Simulation summary

Q: What does HSE give for Ge1 O12 Si3 Zn4 (P-1, No. 2) (under an applied pressure of 2.5 GPa)?
A: The mean atomic volume is 8.4 Å^3/atom.

Q: What does rev-vdW-DF2 give for O9 V4 (Pnma, No. 62) (uniaxial strain ∥ [010]: +1.5%)?
A: The electronic DOS in a window of about ±0.4 eV centered on the Fermi energy is 0.279 states/eV per atom, the spin polarisation in the vicinity of the Fermi level is 51.01 % and the maximum spin magnetic moment on a single atom is 1.048 Bohr magnetons.

Q: What does SevenNet-l3i5 (machine-learned potential) give for Cr2W5 (C2/m) (-2.4% biaxial strain in the (010) plane)?
A: The strain energy is 9.579 meV per atom and the average in-plane normal stress (+ tensile, − compressive) is -4.361 GPa.

Q: What does r2SCAN-L give for Ta3Nb2C5 (Immm) (+2.25% biaxial strain in the (010) plane)?
A: The electronic DOS in a window of about ±0.2 eV centered on the Fermi energy is 0.363 states/eV per atom.